Calculated properties

Al(CH3)3F adsorbed on Al/Rh-terminated RhAl(110) was studied in RPBE//rev-vdW-DF2 (remark: the same calculation in rev-vdW-DF2 missed its lab check; some starts fell apart, so it may be short-lived), where its formation energy referenced to solid Al and gas-phase CH4, HF and H2 equals 0.99 eV.

atomic hydrogen adsorbed on the Rh(111) surface with 1.3 preadsorbed acetylacetonate ligands per nm² (1.57 nm² cell, acac: acetylacetonate) was studied in RPBE//rev-vdW-DF2 (remark: the same calculation in rev-vdW-DF2 missed its lab check on clean surfaces), where its energy of formation from H2(g) equals -0.35 eV.

one N atom replacing one O atom in a-InGaZnO4 at a reduced density of 5.53 g/cm³ (host O site with Ga/Zn/In/Zn neighbours originally at 1.83/1.98/2.16/2.49 Å, EF at CB minimum, w.r.t. ½N2 and ½O2) was studied in hybrid DFT (HSE06) (remark: a learned potential made the glass; not checked against measurements, and a related check on crystals missed; one site in one model), where its formation energy in charge state +1 equals 6.03 eV and its formation energy in charge state -1 equals 3.82 eV.

Within RPBE//rev-vdW-DF2, CHC adsorbed on Ru(0001) precovered with 5.9 N per nm² (1.02 nm² cell) (remark: the same calculation in rev-vdW-DF2 missed its lab check on clean surfaces) is found to have an energy of formation from CH4(g) and H2(g) of 3.45 eV and a ΔE_ads relative to the clean surface (positive = weaker adsorption) of 0.87 eV.

Within optB88-vdW//rev-vdW-DF2, adsorbed CH3C(O)CHCCHCH on Ir(111) (remark: the same calculation in rev-vdW-DF2 missed its lab check) is found to have a formation energy referenced to gas-phase CH4, H2O and H2 of 5.13 eV.

the O-site N dopant in amorphous InGaZnO (In/Ga/Zn = 4/1/1) (n-type limit (EF at the CBM), ½N2 and ½O2 reservoirs, O site with pre-defect bonds to In of 2.12, 2.15, 2.17 and 2.20 Å) was studied in DFT (r2SCAN) (remark: a learned potential made the glass; not checked against measurements, and a related check on crystals missed; one site in one model), where its formation energy in charge state +1 equals 5.18 eV and its formation energy in charge state -1 equals 4.44 eV.

Within HISS, interstitial H near the SiO2/GaN interfaces on both polar faces (0.1 Å into the amorphous SiO2 from interface 2, the N face, (000-1), of GaN against SiO2, bonded to 1 N at charge +1, bonded to 1 Si at charge -1, Fermi level at the VBM of GaN, against H2 molecules) (remark: one site in one model; not checked against measurements) is found to have a defect formation energy in charge state +1 of -3.16 eV and a defect formation energy in charge state -1 of 4.36 eV.

Within DFT (r2SCAN), interstitial O in amorphous In-Zn oxide (In:Zn = 2:1) (at a site where it rests at charge 0 as a peroxide ion, with O bonded to Zn at 2.03 Å, In at 2.18 Å, Zn at 2.44 Å, and O bonded to Zn at 2.09 Å, In at 2.28 Å, In at 2.56 Å, Fermi level at the conduction band minimum, against ½O2) (remark: a learned potential made the glass; not checked against measurements, and a related check on crystals missed; a single hole may be bound too weakly; one site in one model) is found to have a formation energy in charge state -1 of 0.49 eV.

an H at an O vacancy site in amorphous In Zn oxide with In and Zn in the atomic ratio 1:1 (averaged over sites, EF = CBM, ½O2 and ½H2 references) was studied in DFT (r2SCAN) (remark: a learned potential made the glass; not checked against measurements; some of its traps are shallow in r2SCAN, and may ionise in a larger cell), where its formation energy in charge state -1 equals 5.00 eV.

Within r²SCAN+rVV10//rev-vdW-DF2, Me-amd adsorbed on Al-terminated RuAl(100) (Me-amd: N,N'-dimethylacetamidinate) (remark: the same calculation in rev-vdW-DF2 missed its lab check) is found to have a formation energy referenced to gas-phase CH4, NH3 and H2 of 2.67 eV.

amorphous indium gallium oxide (1:1 In:Ga) with one O replaced by F (O site with Ga–O = 1.84 Å and In–O = 2.02, 2.21 Å before defect formation, EF = E_CBM, chemical potentials from ½F2 and ½O2) was studied in HSE06 (relaxed in HSE06) (remark: a learned potential made the glass; not checked against measurements; one site in one model), where its formation energy in charge state +1 equals -0.87 eV and its formation energy in charge state -1 equals 0.26 eV.

interstitial oxygen near the interface between amorphous SiO2 and the underlying amorphous InGaZnO4 (6.2 Å into the amorphous InGaZnO4 from interface 2, bonded to 1 In + 1 O + 1 Zn at charge +2, bonded to 2 Ga + 1 In + 1 Zn at charge -2, Fermi level at the VBM of amorphous InGaZnO4, against O2 molecules) was studied in HISS (remark: one site in one model; not checked against measurements), where its defect formation energy in charge state +1 equals -0.30 eV and its defect formation energy in charge state -1 equals 4.34 eV.

amorphous indium gallium oxide (1:2 In:Ga) with one O replaced by F (O site with Ga–O = 1.82 Å and In–O = 2.10, 2.21 Å before defect formation, EF = E_CBM, chemical potentials from ½F2 and ½O2) was studied in hybrid DFT (HSE06) (remark: a learned potential made the glass; not checked against measurements; one site in one model; includes a lasting rearrangement of the glass), where its formation energy in charge state -1 equals 0.04 eV.

Within rev-vdW-DF2, atomic Al adsorbed on Al/Ni-terminated NiAl(110) precovered with 12.8 Al per nm² (periodic surface cell of 0.94 square nanometres) (remark: this method missed its lab check on clean surfaces) is found to have an E_f vs. bulk Al of 0.22 eV and a ΔE_ads relative to the clean surface (positive = weaker adsorption) of 0.04 eV.

adsorbed CH3C(O)2CHC(CH3)O on Mo(110) was studied in RPBE//rev-vdW-DF2 (remark: the same calculation in rev-vdW-DF2 missed its lab check), where its formation energy referenced to gas-phase CH4, H2O and H2 equals 4.84 eV.

amorphous indium zinc oxide (1:3 In:Zn) with one O replaced by F (for EF at the conduction band minimum and ½F2 and ½O2 reservoirs, at the oxygen site formerly bound to zinc at 1.92 and 2.15 Å and indium at 2.17 and 2.43 Å) was studied in hybrid DFT (HSE06) (remark: a learned potential made the glass; not checked against measurements; one site in one model), where its formation energy in charge state +1 equals -1.27 eV.